Within GFN1-xTB (tight binding), SnCSi<sub>6</sub> (Pm) is found to have a bulk modulus of 97 GPa.

Within DFT (PBEsol), BaRuNiAs2 (I-4m2) is found to have a density of states within about 0.4 eV of the Fermi level of 0.722 states/eV per atom.

A (11-20)-oriented surface of Al<sub>4</sub>P<sub>2</sub>AsSb (R3m) (8.1 Å film) was studied in DFT (PBE), where its surface energy equals 0.61 J/m2.

Within DFT (PBE), a (11-20)-oriented surface of rosiaite (PbSb<sub>2</sub>O<sub>6</sub>) (5.4 Å film) is found to have an electron affinity of 4.37 eV.

V<sub>Se</sub> (q = 0) (site 2 of 3) in a sheet of ordered GeS<sub>0.25</sub>Se<sub>0.75</sub> (32-atom cell) was studied in DFT (PBE), where its electron affinity equals 3.59 eV.

Within DFT (PBE), MgAg (Pm-3m) is found to have a density of states within about 0.2 eV of the Fermi level of 0.272 states/eV per atom and a mean Fermi velocity of 12.81 10⁵ m/s.

Within PBE+D3(BJ), V<sub>Se</sub> (q = 0) (site 1 of 2) in Hf<sub>2</sub>SSe<sub>2</sub>Te (P3m1) (24-atom cell, from the pure elements) is found to have a formation energy of 3.90 eV.

C<sub>N</sub> (site 4 of 4) in Hf<sub>5</sub>Zr<sub>2</sub>N<sub>7</sub> (R-3m) (4.76% C) was studied in r2SCAN meta-GGA, where its lattice constant a equals 3.206 Å, its lattice constant c equals 55.21 Å, its mean distance from the doped site to its 6 nearest neighbours equals 2.255 Å and its change in volume per atom equals 0.390 %.

V<sub>H</sub> (q = 0) in Cu<sub>4</sub>NH (P-42m) (under +1.2% of biaxial strain in the (001) plane, 24-atom cell) was studied in HSEsol (remark: doubtful: the step to a band edge, which was taken from another method's bands, may not hold here), where its theoretical gap between filled and empty levels equals 0.000 eV.

Cs2AgInCl4F2 (I4/mmm) was studied in DFT (PBEsol) (remark: doubtful: the cell and its end members may not have kept one structure), where its energy of mixing from Cs2AgInCl6 and Cs2AgInF6 in the Fm-3m structure equals 22.70 meV/atom.

Within DFT (PBEsol), Ti<sub>Sc</sub> in ScCuSTe (Pmm2) (1 in 8) is found to have a substitution energy of 1.37 eV.

S<sub>Se</sub> (q = 0) in ordered In<sub>2</sub>S<sub>2.5</sub>Se<sub>0.5</sub> (C2) (40-atom cell) was studied in HSE06 hybrid DFT, where its theoretical widest gap near the Fermi level equals 1.198 eV and its theoretical gap between filled and empty levels equals 1.198 eV.

Within HSE06@PBE, a (10-10)-oriented surface of 4H-SiC (5.3 Å film, hydrogen-capped) is found to have a theoretical band gap of 4.22 eV. In the lab, bulk SiC (4H, P63mc) shows a band gap of 3.26 eV (300 K).

Within DFT (PBEsol), a neutral Ba vacancy (site 2 of 2) in Ba2SrTi3O9 (P4mm) (30-atom cell, from the pure elements) is found to have a formation energy of 8.85 eV.

Within DFT (PBEsol), gamma-TiAl is found to have a volume of 15.7 Å³/atom.

Within DFT (PBEsol), K<sub>4</sub>CdAs<sub>2</sub> (R-3m) is found to have an elastic constant C44 of 4.92 GPa, a Poisson's ratio (Hill average) of 0.289, a longitudinal speed of sound in a polycrystal of 3.147 km/s, a transverse speed of sound in a polycrystal of 1.715 km/s and an elastic Debye temperature of 170.3 K.

matlockite-type BiOI was studied in HSE06@PBE, where its theoretical smallest direct gap equals 2.545 eV. Experimentally, it has a smallest direct gap of 1.94 eV (298 K, optical absorption).

Ca8BiSb3O2 (Amm2) was studied in DFT-LDA, where its volume equals 24.3 Å³/atom.

Within DFT (PBE), a neutral O vacancy (site 1 of 5) in TaNbO5 (Immm) (42-atom cell) is found to have a mean outward shift of the defect site's first shell of neighbours of 0.109 Å and a largest shift of a host atom of 0.259 Å.

Hg<sub>Y</sub> in YAlN<sub>2</sub> (R-3m) (1 in 7) was studied in r2SCAN meta-GGA (remark: doubtful), where its net spin moment of the cell equals 1 μB.

Within DFT-LDA, a (11-20)-oriented surface of EuGe2-type CaSi<sub>2</sub> (15.5 Å film) is found to have a density of states within about 0.2 eV of the Fermi level of 0.264 states/eV per atom.

Within PET-OMAD-S+D3(BJ) (machine-learned potential), V<sub>Hf</sub> (q = 0) (next to 6 S) in HfZrS<sub>3</sub>Se (P3m1) (36-atom cell, from the pure elements) is found to have a formation energy of 7.38 eV.

Within PET-OMat-S (machine-learned potential), Co<sub>2</sub>Ni<sub>4</sub>P<sub>3</sub> (Amm2) is found to have a formation energy of -0.51 eV/atom.

Cd<sub>6</sub>Te<sub>3</sub>S<sub>2</sub>Se (Cm) was studied in Stillinger-Weber (force field), where its volume equals 29.6 Å³/atom.